compound  symmetry  case  theory  remark  result
Nb2V3Fe  R-3m  -  SevenNet-l3i5 (machine-learned potential)  -  volume 14.6 Å³/atom
Hf2PdN  No. 194  -  PET-MAD-S 1.6 (machine-learned potential)  -  volume 15.2 Å³/atom
Ga4Se3S5  No. 1  -2.4% biaxial strain in the (001) plane  DFT (r2SCAN)  -  static dielectric constant 9.4
Mg2SeCl2  No. 164  -  DFT (LDA)  doubtful  mean electron effective mass 0.29 m_e
Cu3AlS4  No. 121  -  DFT (r2SCAN)  -  formation energy -0.65 eV/atom
Ga2Al2N3As  P3m1  at 10 GPa  DFT (r2SCAN)  without LO-TO splitting  highest zone-center phonon frequency 741 cm-1
Y2Pt3Zn  No. 166  -  N12  -  density of states within about 0.2 eV of the Fermi level 0.486 states/eV per atom
Sn4TiS4Se6  P3m1  +0.75% biaxial strain in the (0001) plane  r2SCAN+D3(BJ)  -  strain normal to the (0001) plane -0.564 %